Q: What does HSEsol+SOC give for HfSnO4 (Cmmm, no. 65)?
A: The calculated width of the largest electronic gap close to EF is 4.017 eV and the calculated electronic gap between occupied and empty levels is 4.017 eV.

Q: What does PBEsol give for W2Mo5 (I4/mmm, no. 139) (remark: without LO-TO splitting)?
A: The top zone-centre optical mode is 263 cm⁻¹.

Q: What does r2SCAN give for Hg2OCl (P-1, no. 2)?
A: The calculated width of the largest electronic gap close to EF is 2.079 eV and the calculated electronic gap between occupied and empty levels is 2.079 eV.

Task: estimate the r2SCAN result for Sr4Au5Ge3 (Cm, no. 8).
Answer: density of electronic states g(E) within roughly 0.4 eV on either side of the Fermi level 0.298 states/eV per atom

Q: What does r2SCAN give for Mg3Rh2Zn4 (C2/m, no. 12)?
A: The formation enthalpy is -0.35 eV/atom.

Q: What does HSE06 give for a slab model of the (101) surface of Zr4GaSi (thickness ≈ 8 Å, indices referred to the ordered cell)?
A: The density of electronic states g(E) within roughly 0.2 eV on either side of the Fermi level is 0.663 states/eV per atom.

Q: What does r2SCAN give for the (010) face of Au5Cu (Amm2, no. 38) (film thickness 4.3 Å)?
A: The surface energy γ is 1.13 J/m2.

Q: What does HSE06 give for the (11-20) face of Mn4ZnGaC2 (P-6m2, no. 187) (film thickness 4.3 Å)?
A: The calculated energy gap is 0.00 eV.

Task: estimate the N12 result for the (110) surface of Co3Si (Cmcm) (14.2 Å film).
Answer: magnetization M 0.73 μB/atom

Task: estimate the MS0 result for a neutral O interstitial in TiSi2NbC4 (P3m1) (32-atom cell, from the pure elements) (remark: doubtful: it includes the strain energy of another functional's geometry).
Answer: E_form -1.67 eV

Q: What does HSE06 give for a Sn_Ga center in Ga6Ge5 (R-3c, no. 167) (1 of 36 replaced) (remark: doubtful: it includes the strain energy of another functional's geometry)?
A: The substitution energy is 0.97 eV.

Q: What does HSE06 give for the (11-20) face of Pt3Ni (R-3m, no. 166) (film thickness 6.8 Å)?
A: The magnetization M is 0.44 μB/atom.